Calculated properties

Crystal	Space group	System	Method	Result
NbTi3Si8	Pmm2	-1% uniaxial strain along [100]	DFT (PBEsol)	longest center-to-vertex distance in the Si coordination polyhedron 3.107 angstrom; average strain perpendicular to the loading direction 0.286 %
SiO2	C2/c	-0.8% uniaxial strain along [001]	DFT (PBEsol)	longest center-to-vertex distance in the Si coordination polyhedron 1.622 angstrom
hafnium nickel silicide (Hf₃Ni₂Si₃)	Cmcm	+0.5% biaxial strain in the (001) plane	DFT-LDA	longest center-to-vertex distance in the Si coordination polyhedron 2.797 angstrom
ScYSi₂O₇	C2	+1.6% biaxial strain in the (100) plane	DFT (PBEsol)	longest center-to-vertex distance in the Si coordination polyhedron 1.656 angstrom; lattice strain Δd/d0 of the (100) planes -1.356 %
ruthenium silicide (Ru₅Si₃)	Pbam	+2.4% uniaxial strain along [001]	DFT-LDA	longest center-to-vertex distance in the Si coordination polyhedron 3.043 angstrom; average strain perpendicular to the loading direction -0.815 %
Ge₂Si	C2/m	-0.5% biaxial strain in the (001) plane	DFT (PBEsol)	longest center-to-vertex distance in the Si coordination polyhedron 2.407 angstrom; lattice strain Δd/d0 of the (001) planes 0.318 %
cobalt iridium nickel silicide (CoIr₂NiSi₄)	Pm	-0.5% biaxial strain in the (001) plane	DFT (PBE)	longest center-to-vertex distance in the Si coordination polyhedron 2.745 angstrom; lattice strain Δd/d0 of the (001) planes 0.441 %
titanium silicide (TiSi)	Cmmm	+1% biaxial strain in the (100) plane	DFT (PBEsol)	longest center-to-vertex distance in the Si coordination polyhedron 2.823 angstrom; lattice strain Δd/d0 of the (100) planes -1.026 %